Calculated properties

chalcopyrite AgInS2 (I-42d) / PBE0 / net magnetic moment μ 0.0 μ_B/atom
Y3NiAlO7 (P63) / r2SCAN+U (remark: the magnetic order is undecided) / net magnetic moment μ 0.2 μ_B/atom
BiF3In2O3 (P-1) / r2SCAN meta-GGA / net magnetic moment μ 0.0 μ_B/atom
α-BeCl2 (Ibam) / HSE06+D3 / net magnetic moment μ 0.0 μ_B/atom
Li4O5U (I4/m) / r2SCAN meta-GGA / net magnetic moment μ 0.0 μ_B/atom
La3Tl2 (P4/mbm) / r2SCAN meta-GGA (remark: the magnetic order is undecided) / net magnetic moment μ 0.1 μ_B/atom
ZrTe2 (P63mc) / r2SCAN+D4 / net magnetic moment μ 0.0 μ_B/atom
C32Nb31 (Pm-3m) / DFT (PBEsol) / net magnetic moment μ 0.0 μ_B/atom